DFT results

crystal, space group, case, expt., method, remark, result
GeAl2O4, #40, "neutral native Ge interstitial, supercell size: 42 atoms, reference: pure elements", -, DFT-LDA, doubtful: it includes the strain energy of another functional's geometry, formation energy 3.5 eV
rhombohedral LaFeO3, R-3c, -, -, PBEsol+DMFT, -, largest lasting moment of a d shell in the paramagnet 4.638 μB; largest instantaneous moment of a d shell 4.670 μB
SrZn3, #59, "(100) face, 10.7 Å thin film", -, DFT (PBEsol), -, density of states within about 0.2 eV of the Fermi level 0.490 states/eV per atom
V8Mo4Cr, #12, "(001) face, 9.1 Å thin film", -, HSE06 hybrid DFT, -, density of states within about 0.2 eV of the Fermi level 0.641 states/eV per atom
Cr12IrRh3, #202, -, -, r2SCAN meta-GGA, -, calculated band gap 0.0 eV
KNa2P, #225, "(110) face, 12.7 Å thin film", -, LDA (VWN), -, calculated band gap 0.3 eV
Ti2NiAu, #99, -, -, HSE06 hybrid DFT, -, calculated band gap 0.0 eV
orthorhombic CdP2, -, "substitutional Ti on the Cd site, 1 of 8 replaced", -, r2SCAN meta-GGA, -, net spin moment of the cell 2 μB; largest spin moment on one atom 1.389 μB
3R-MoS2, R3m, -, -, vdW-DF3-opt1, -, calculated widest gap near the Fermi level 0.864 eV; calculated gap between filled and empty levels 0.864 eV
NiAg2Cu4, #160, "(11-20) face, 5.3 Å thin film", -, WC, -, magnetic moment 0.1 μB/atom
Nb6Ni7, R-3m, "(10-11) surface, 4.1 Å film", -, r2SCAN meta-GGA, -, work function 4.1 eV
Hf2RuZn, #123, -, -, DFT-LDA, -, density of states within about 0.4 eV of the Fermi level 0.499 states/eV per atom
Zr3C2O, #12, "substitutional N on the O site, 1 of 6 replaced", -, DFT (PBEsol), -, substitution energy 1.8 eV
HfO2, #60, -, HfO2 (amorphous): band gap 5.7 eV (electron energy loss spectroscopy), DFT (PBEsol), -, calculated band gap 4.7 eV
EuNiSi2, #63, "(001) face, 6.0 Å thin film", -, r2SCAN meta-GGA, not the ground state, density of states within about 0.2 eV of the Fermi level 1.212 states/eV per atom; spin polarisation near the Fermi level 53.40 %; largest spin moment on one atom 6.847 μB
Ca2Zn3Al, #194, -, -, PET-MAD-S 1.6 (machine-learned potential), -, shear modulus (Hill average) 37.68 GPa; Young's modulus (Hill average) 90.83 GPa; elastic constant C11 96.31 GPa; elastic constant C12 29.14 GPa; elastic constant C13 22.33 GPa; elastic constant C33 123.5 GPa
Ga5Al3As7Sb, Pm, "Sn substituting for Al (site 1 of 3), 1 in 6", -, HSE06 hybrid DFT, doubtful, calculated widest gap near the Fermi level 0.585 eV
orthorhombic CsMnO4, #62, "(001) face, 11.9 Å thin film", -, HISS+SOC, -, calculated band gap 4.2 eV
Ta2CrC3, P-3m1, "Hf substituting for Cr, 1 in 8", -, PBEsol+DMFT, -, largest lasting moment of a d shell in the paramagnet 1.734 μB; largest instantaneous moment of a d shell 2.456 μB
2H-YCuO2, -, "(11-20) face, 8.8 Å thin film", -, HSE06 hybrid DFT, -, ionization potential 4.7 eV
MoTe2, #187, "2D form, 1 ML", -, TASK, -, electron effective mass 0.49 m_e
Pb3S2Br2, #12, "(110) face, 8.0 Å thin film", -, HSE06 hybrid DFT, -, mean distance to the nearest neighbour 2.733 Å; distance between the film's outermost nuclei 6.617 Å; shortest distance between two atoms 2.632 Å
ordered K0.5Na0.5SrBr3, #146, -, -, DFT (PBEsol), -, electron effective mass 0.35 m_e
Y3Pd2Sn3, #189, "(10-10) face, 19.6 Å thin film", -, r2SCAN meta-GGA, doubtful, density of states within about 0.2 eV of the Fermi level 0.569 states/eV per atom